Calculated properties

| formula | space group | functional | magnetic moment [μB per atom] |
|---|---|---|---|
| Pd2CoF9 | P-3, no. 147 | DFT-r2SCAN | 0.33 |